Within rev-vdW-DF2 on r²SCAN+rVV10 geometries, one HF molecule on freestanding O-doped porous monolayer h-BN (one N and the three adjacent atoms removed, O substituting for the 6 rim atoms) (remark: r2SCAN+rVV10 missed its lab check on the few such cases measured) is found to have an adsorption energy E_ads in the physisorbed state (negative when bound) of -0.410 eV.

A Si atom (bonded to 1 N at 1.89 Å and 2 C at 2.05 to 2.08 Å; 0.0 Å from the defect's centre; 0.4 Å into the 4H-SiC from the interface) at a Si dangling bond (backed by two C and one N) (charge -1; 0.4 Å into the 4H-SiC from the interface) in a stack of nitrided SiO2 layer on (11-20)-oriented 4H-SiC was studied in HSE06 ΔSCF (remark: atoms' shifts narrowly missed their lab check; one small model of the interface; the frozen core made Si's shifts 12% too large in test molecules), where its change in the same atom's Si 2p binding energy on introducing the defect equals -2.06 eV.